Computed values

Calculations on Mg_Al in α-aluminium fluoride with r2SCAN yield a distance from the Mg atom to its nearest neighbour, F (charge 0) of 1.83 Å and a displacement of the Mg atom from the lattice site (charge 0) of 0.24 Å.
Calculations on Mg on Ca's site in CaF2 [Fm-3m] with r2SCAN yield a distance from the Mg atom to its nearest neighbour, F (charge 0) of 2.08 Å, a displacement of the Mg atom from the lattice site (charge 0) of 0.04 Å, a distance from the Mg atom to its nearest neighbour, F (charge -2) of 2.11 Å and a displacement of the Mg atom from the lattice site (charge -2) of 0.48 Å.